Computed values

potassium orthostannate (K<sub>4</sub>SnO<sub>4</sub>) (#2) was studied in DFT (r2SCAN), where its net magnetic moment μ equals 0.00 μB/atom.
normal spinel Mg2SnO4 (Fd-3m) was studied in DFT (r2SCAN), where its net magnetic moment μ equals 0.00 μB/atom.
Within DFT (r2SCAN), Ag<sub>32</sub>PrY<sub>31</sub> (#229) (remark: 4f moments left out) is found to have a net magnetic moment μ of 0.00 μB/atom.
Within r2SCAN+rVV10, Mg2MnWO6 (R3) is found to have a net magnetic moment μ of 0.00 μB/atom.
Within optB86b-vdW, AlS (P63/mmc) is found to have a net magnetic moment μ of 0.00 μB/atom.
Within HSE06+D3, As<sub>2</sub>CdK<sub>4</sub> (#166) is found to have a net magnetic moment μ of 0.00 μB/atom.
dithionitronium hexafluoroarsenate ((NS<sub>2</sub>)(AsF<sub>6</sub>)) (#12) was studied in rev-vdW-DF2, where its net magnetic moment μ equals 0.00 μB/atom.
tetragonal Hf₂SiPTe₂ (P4̄m2, No. 115) was studied in r2SCAN+rVV10, where its net magnetic moment μ equals 0.00 μB/atom.
Within DFT (r2SCAN), BKLi<sub>2</sub>O<sub>3</sub> (#62) is found to have a net magnetic moment μ of 0.00 μB/atom.
Co<sub>5</sub>Fe (#65) was studied in revTPSS, where its net magnetic moment μ equals 1.82 μB/atom.
Within DFT (r2SCAN), scheelite-type yttrium chromate(V) (remark: the magnetic order is undecided) is found to have a net magnetic moment μ of 0.17 μB/atom.
As<sub>3</sub>Ga<sub>4</sub>Sb (#215) was studied in r2SCAN+rVV10, where its net magnetic moment μ equals 0.00 μB/atom.